First-principles data

Within DFT (PBEsol), HgK2SiS4 (#121) is found to have an electron effective mass of 0.26 electron masses.

Within r2SCAN meta-GGA, InFeAg2O4 (#12) is found to have an electron effective mass of 0.46 electron masses.

AgBTe2 (I-42d) was studied in r2SCAN+rVV10, where its electron effective mass equals 0.39 electron masses.

NaSrZnBi (F-43m) was studied in r2SCAN meta-GGA, where its electron effective mass equals 0.22 electron masses.

Au2GaScO6 (#10) was studied in SCAN+rVV10 (remark: doubtful), where its electron effective mass equals 4.21 electron masses.

ordered K2Si0.5Ge0.5Sb2 (#23) was studied in SCAN+rVV10, where its electron effective mass equals 0.73 electron masses.

Within r2SCAN meta-GGA, HgK2Cl4 (#12) is found to have an electron effective mass of 0.51 electron masses.

SrCa5Se6 (C2/m) was studied in r2SCAN meta-GGA (remark: doubtful), where its electron effective mass equals 0.40 electron masses.